DFT results

1. Si adatom on the MoSi2(112) surface terminated by Si atoms (bulk space group C11b), top atoms shifted to the lowest form found in the cut's own cell: DFT-r2SCAN (remark: this method missed its lab check on pure metals' adatoms; a lower path may exist; may depend on the cell's size; this form of the face wouldn't be stable in equilibrium) barrier height for migration along the [11-1] direction 0.79 eV
2. α-quartz SiO2, gallium–magnesium defect pair (GaSi–MgSi), charge 0, spin 1/2, about C1 symmetry, nucleus: O with 1 O at 1.33 Å and 1 Si at 1.72 Å, 1.33 Å from the atom with the most spin: DFT-HSE06 smallest-magnitude principal value of the ¹⁷O hyperfine tensor 26.3 MHz, ¹⁷O principal hyperfine coupling constant (middle by magnitude) 30.9 MHz, ¹⁷O principal hyperfine coupling constant (largest in magnitude) -150 MHz, A_iso^core(¹⁷O) 46.9 MHz
3. tungsten carbide (W2C) (P-31m), vacancy-mediated migration of chromium, on W's site, paired with a vacancy of W: optB86b-vdW on r2SCAN geometries (remark: not checked against measurements) solute–vacancy binding energy (positive = attractive) 0.14 eV
4. F⁻-induced Ta–N scission under aqueous conditions in the TaO(OH)2-NHTaO(OH)2 cluster model of an oxidized tantalum nitride surface, 3 further explicit waters, etchant at 1 mol/L, a path on which the metal first binds the new group: PBE0-D3(BJ)/SMD//B3LYP-D4 (remark: this method missed its lab check; includes the metal's uptake of water; the metal may hold too few waters; forms with a further bridge, which can be much lower, were left out) free energy of the pre-reaction complex with respect to the isolated reactants at 25 °C -75.5 kJ mol⁻¹, G_rel of the 1st TS (forming Ta–F bond, 25 °C, zero at separated reactants) -59.1 kJ mol⁻¹, intermediate free energy referenced to the free reactants (bond not yet broken, entering group other than water bonded to the metal, 25 °C) -122.0 kJ mol⁻¹, G(TS2) − G(separated reactants) for the Ta–N bond-breaking step at 25 °C -85.8 kJ mol⁻¹
5. CHOH adsorbed on Ir(211) precovered with hexafluoroacetylacetonate at 1.6 per nm², 1.82 nm² cell, hfac: hexafluoroacetylacetonate: RPBE//rev-vdW-DF2 (remark: the same calculation in rev-vdW-DF2 missed its lab check on clean surfaces; the clean surface's cell may differ in width) ΔE_ads relative to the clean surface (positive = weaker adsorption) -0.02 eV
6. niobium nitride (Nb4N3) (I4/mmm), iron interstitial defect (Fe_i): RPBE on r2SCAN geometries (remark: not checked against measurements) dissolution energy of Fe, referenced to bulk Fe 3.12 eV
7. Hf0.5Zr0.5O2, tetragonal, S.G. P42/nmc, 6.25% of cation sites occupied by Sn, clamped to the polar phase's (111) plane at -2% biaxial strain, in its own lowest orientation, one quasi-random Hf15Zr15Sn2O64 cell: DFT-PBEsol (remark: the same calculation in r2SCAN+rVV10 missed its lab check; the tetragonal cell is distorted, and is tetragonal only on average) ⟨ε^S⟩, static relative permittivity 37.9, zero-frequency out-of-plane permittivity, strain-clamped, with the fourfold axis roughly 55° from the film normal 45.5, lowest principal low-frequency permittivity at constant strain, electronic plus ionic 17.2, intermediate principal low-frequency dielectric constant at constant strain, ionic plus electronic 36.4, ε_max^S (static, largest principal value) 60.2
8. monoclinic ZrO2 (P21/c), lanthanum–hydrogen defect pair (La_Zr–H_i), charge -1, spin 1/2, about C1 symmetry, nucleus: O with 3 Zr at 2.13 to 2.21 Å and 1 La at 2.43 Å, 2.2 Å from the atom with the most spin: DFT-HSE06 (remark: this charge is never the stable one) smallest-magnitude principal value of the ¹⁷O hyperfine tensor 1.86 MHz, ¹⁷O principal hyperfine coupling constant (middle by magnitude) 2.62 MHz, ¹⁷O principal hyperfine coupling constant (largest in magnitude) -8.97 MHz, A_iso^core(¹⁷O) 1.71 MHz
9. a-In–Ga–Zn–O with cation ratio In:Ga:Zn = 1:4:1, Zn atom (bonded to 4 O; 3.39 Å from the defect) at interstitial H (charge -1; as H on metal; nearest metals In at 1.8 Å, Ga at 2.2 Å, Ga at 2.5 Å, Ga at 2.7 Å and In at 2.8 Å): LAK on r2SCAN geometries (remark: such values missed their lab check; a learned potential made the glass; usually not the lowest form at this charge; includes a lasting rearrangement of the glass) ⁶⁷Zn quadrupolar coupling constant C_Q 35.2 MHz
10. ordered Hf0.5Zr0.5O2 (P21), palladium interstitial defect (Pd_i), an ordered alloy: r2SCAN with HSE06 band edges (remark: a lower state may be missing; less sure for a partly filled d or f shell; a charge may not be stable; the host's gap may be too narrow) trap level Et − Ev (3+/2+) 1.24 eV, trap depth Ec − Et (3+/2+) 4.47 eV, trap level Et − Ev (2-/3-) 5.01 eV, trap depth Ec − Et (2-/3-) 0.69 eV, trap level Et − Ev (3-/4-) 5.14 eV, trap depth Ec − Et (3-/4-) 0.57 eV
11. N at the Σ11 (113)[1-10] symmetric tilt grain boundary in fcc Au, one solute atom per 0.71 nm²: DFT-r2SCAN (remark: not checked against measurements) E_seg^FS of an interstitial solute from bulk Au, solute kept at its as-cleaved position (negative = bound) -0.83 eV
12. PtAl2 intermetallic (Fm-3m), isolated [100] nanowire with a diameter of 0.58 nm, made, 9 atoms per repeat, as Al6Pt3, 300 K, current along the wire: PBEsol + non-self-consistent spin-orbit coupling on rescaled r2SCAN geometries (remark: not checked against measurements; gapped, so only thermal carriers conduct and the value is very unsure) ballistic conductance 0.0055 G₀, ballistic conductance normalised to cross-sectional area 0.0016 ×10¹⁵ S/m², ballistic conductance per area normalized to the bulk value 0.0019, bulk-normalized conductivity (CRTA, same τ as bulk) 0.0004
13. a Si dangling bond (backed by three Si) near the interface of Al2O3 on Si(001), 0.9 Å into the Si from interface 1, the upper (001) face of Si against Al2O3, total charge +1, reaction: Si-H → bare Si + H in a nearby bond: r2SCAN + transition-state theory with a kT/h prefactor (remark: one path at one site in one model; the products have a lower arrangement; the same calculation in HSE06 missed its lab check) decadic logarithm of the ZPVE-corrected rate constant of the reverse reaction in s⁻¹ at 125 °C 8.8, decadic logarithm of the ZPVE-corrected rate constant of the reverse reaction in s⁻¹ at 400 °C 10.7
14. Al-adatom defect on free-standing monolayer SnS in the puckered phase: dielectric-dependent range-separated hybrid r2SCAN (remark: such values missed their lab check) trap level Et − Ev (2+/+) 0.72 eV, trap depth Ec − Et (2+/+) 2.36 eV, charge-state transition energy E(+2/+1) on the absolute vacuum scale -4.95 eV, trap level Et − Ev (+/-) 2.03 eV, trap depth Ec − Et (+/-) 1.05 eV, charge-state transition energy E(+1/-1) on the absolute vacuum scale -3.64 eV
15. the gas-phase protolysis Pt(CH2CHCH2)2 + HBr → Pt(CH2CHCH2)Br + CH3CHCH2: ωB97X-D3(BJ) entropy of activation at 298 K and 1 bar (singlet pathway, from separated reactants) -132.8 J/(mol K), ZPE(TS) − ΣZPE(isolated reactants) for the singlet path 1.6 kJ mol⁻¹
16. bare NiAl(110), ordered monolayer of the carboxylic acid C19H38O2 (R-COOH → RCOO* + ½ H2, R = octadecyl): BEEF-vdW on rev-vdW-DF2 geometries (remark: this kind of calculation missed its lab check) more stable of the coverages 3.46 and 4.33 by energy per molecule 3.46 molecules/nm²